## Ir in Fm-3m, decohesion at a (111) layer of interstitial hydrogen atoms, H areal density 15.63 nm⁻², i.e. 1 per 2D primitive cell, uncharged cell, interlayer spacing 2.22 Å at the cut
DFT-r2SCAN results
traction at a rigid opening displacement of 2.2 Å: 1.68 GPa

## Y in P6_3/mmc, cleavage fracture on (10-10) planes, split where the atomic layer spacing is 2.13 Å
DFT-r2SCAN results
remark: a lower, probably false magnetic state was set aside
traction at a rigid opening displacement of 1.4 Å: 8.52 GPa
traction at a rigid opening displacement of 1.9 Å: 6.65 GPa
traction at a rigid opening displacement of 2.6 Å: 3.99 GPa
traction at a rigid opening displacement of 3.6 Å: 1.54 GPa

## Ru in P6_3/mmc, (0001) cleavage with In replacing Ru atoms at the fracture plane, In coverage 3.95 atoms nm⁻² or 1 per 4 primitive 1×1 cells, no net cell charge, cleavage through a 2.13 Å interlayer gap
DFT-r2SCAN results
remark: r2SCAN probably overstates the clean faces' magnetism
traction at a rigid opening displacement of 0.25 Å: 27.1 GPa
traction at a rigid opening displacement of 0.45 Å: 32.0 GPa
traction at a rigid opening displacement of 0.54 Å: 32.4 GPa
traction at a rigid opening displacement of 0.65 Å: 31.8 GPa
traction at a rigid opening displacement of 0.9 Å: 27.7 GPa
traction at a rigid opening displacement of 1.4 Å: 16.9 GPa

## TaLiO3 in R3c, cleavage fracture on (10-11) planes, LiNbO3 prototype, corrugated fracture plane with 0.60 Å of interlocking, O termination on both faces
DFT-r2SCAN results
remark: this cut was chosen for its relaxed work, and a flat one may break fewer bonds
traction at a rigid opening displacement of 0.15 Å: 16.7 GPa
traction at a rigid opening displacement of 0.3 Å: 27.2 GPa
traction at a rigid opening displacement of 0.45 Å: 32.9 GPa
traction at a rigid opening displacement of 0.6 Å: 35.4 GPa
traction at a rigid opening displacement of 0.66 Å: 35.4 GPa
traction at a rigid opening displacement of 0.8 Å: 34.7 GPa

## Cu in Fm-3m, cleavage through a sheet of Ti on Cu sites in the (100) plane, 3.92 Ti per nm² or 1 per 4 primitive cells of the plane, neutral cell, cut between atomic planes 1.79 Å apart
DFT-r2SCAN results
traction at a rigid opening displacement of 0.25 Å: 17.8 GPa
traction at a rigid opening displacement of 0.45 Å: 22.7 GPa
traction at a rigid opening displacement of 0.65 Å: 23.7 GPa
traction at a rigid opening displacement of 0.9 Å: 21.8 GPa
traction at a rigid opening displacement of 1.4 Å: 14.1 GPa
traction at a rigid opening displacement of 2.2 Å: 5.40 GPa

## SiO2 in P4_2/mnm, cleavage fracture on (001) planes, rutile-type, interlayer spacing 1.33 Å at the cleavage plane, Si and O in the top layer of each surface
DFT-r2SCAN results
traction at a rigid opening displacement of 0.15 Å: 47.7 GPa
traction at a rigid opening displacement of 0.3 Å: 71.0 GPa
traction at a rigid opening displacement of 0.45 Å: 78.4 GPa
traction at a rigid opening displacement of 0.6 Å: 76.4 GPa
traction at a rigid opening displacement of 0.8 Å: 66.1 GPa
traction at a rigid opening displacement of 1.05 Å: 49.6 GPa

## SnO2 in P4_2/mnm, cleavage fracture on (110) planes, rutile structure, cleaved between atomic layers 0.75 Å apart, both surfaces O-terminated
DFT-r2SCAN results
traction at a rigid opening displacement of 1.4 Å: 10.2 GPa
traction at a rigid opening displacement of 1.9 Å: 4.96 GPa
traction at a rigid opening displacement of 2.6 Å: 1.97 GPa
traction at a rigid opening displacement of 3.6 Å: 0.49 GPa

## AlN in F-43m, cleavage fracture on (100) planes, split across an interplanar gap of 1.09 Å, exposing nitrogen on one face and aluminum on the opposite face
DFT-r2SCAN results
traction at a rigid opening displacement of 0.15 Å: 35.0 GPa
traction at a rigid opening displacement of 0.3 Å: 62.2 GPa
traction at a rigid opening displacement of 0.45 Å: 80.7 GPa
traction at a rigid opening displacement of 0.6 Å: 90.8 GPa
traction at a rigid opening displacement of 0.66 Å: 91.8 GPa
traction at a rigid opening displacement of 0.8 Å: 87.7 GPa

## MoSi2 in I4/mmm, (001) cleavage with Zr replacing Mo atoms at the fracture plane, C11b structure, 2.44 Zr per nm² or 1 per 4 primitive cells of the plane, charge-neutral cell, cleaved between atomic planes 1.33 Å apart, Si-terminated on both sides
DFT-r2SCAN results
traction at a rigid opening displacement of 0.25 Å: 25.9 GPa
traction at a rigid opening displacement of 0.45 Å: 32.6 GPa
traction at a rigid opening displacement of 0.57 Å: 33.4 GPa
traction at a rigid opening displacement of 0.65 Å: 33.2 GPa
traction at a rigid opening displacement of 0.9 Å: 29.8 GPa
traction at a rigid opening displacement of 1.4 Å: 16.9 GPa

## Mg in P63/mmc, cleavage on the (10-11) plane, cut between atomic planes 2.02 Å apart
DFT-r2SCAN results
traction at a rigid opening displacement of 0.15 Å: 3.53 GPa
traction at a rigid opening displacement of 0.3 Å: 5.94 GPa
traction at a rigid opening displacement of 0.45 Å: 7.41 GPa
traction at a rigid opening displacement of 0.6 Å: 8.18 GPa
traction at a rigid opening displacement of 0.74 Å: 8.39 GPa
traction at a rigid opening displacement of 0.8 Å: 8.36 GPa

## LiF in Fm-3m, cleavage fracture on (111) planes, split across an interplanar gap of 1.15 Å, exposing lithium on one face and fluorine on the opposite face
DFT-r2SCAN results
traction at a rigid opening displacement of 1.1 Å: 47.2 GPa
traction at a rigid opening displacement of 1.4 Å: 45.1 GPa
traction at a rigid opening displacement of 1.9 Å: 34.1 GPa
traction at a rigid opening displacement of 2.6 Å: 10.1 GPa
traction at a rigid opening displacement of 3.6 Å: 4.02 GPa

## MoC in P-6m2, cleavage fracture on (0001) planes, structure type: WC, bulk layer spacing at the cut: 1.41 Å, terminations of the two faces: Mo/C
DFT-r2SCAN results
traction at a rigid opening displacement of 0.15 Å: 47.5 GPa
traction at a rigid opening displacement of 0.3 Å: 74.3 GPa
traction at a rigid opening displacement of 0.45 Å: 86.1 GPa
traction at a rigid opening displacement of 0.56 Å: 88.2 GPa
traction at a rigid opening displacement of 0.6 Å: 87.9 GPa
traction at a rigid opening displacement of 0.8 Å: 80.6 GPa

## Rh in Fm-3m, (111) cleavage with Sb replacing Rh atoms at the fracture plane, Sb coverage 4.0 atoms nm⁻² or 1 per 4 primitive 1×1 cells, no net cell charge, cleavage through a 2.19 Å interlayer gap
DFT-r2SCAN results
traction at a rigid opening displacement of 0.25 Å: 24.3 GPa
traction at a rigid opening displacement of 0.45 Å: 28.1 GPa
traction at a rigid opening displacement of 0.65 Å: 26.3 GPa
traction at a rigid opening displacement of 0.9 Å: 21.3 GPa
traction at a rigid opening displacement of 1.4 Å: 11.9 GPa
traction at a rigid opening displacement of 2.2 Å: 3.86 GPa

## GaP in F-43m, cleavage on the (111) plane, cut between atomic planes 2.36 Å apart, with Ga outermost on one side and P on the other
DFT-r2SCAN results
traction at a rigid opening displacement of 1.4 Å: 13.9 GPa
traction at a rigid opening displacement of 1.9 Å: 6.73 GPa
traction at a rigid opening displacement of 2.6 Å: 2.22 GPa
traction at a rigid opening displacement of 3.6 Å: 0.34 GPa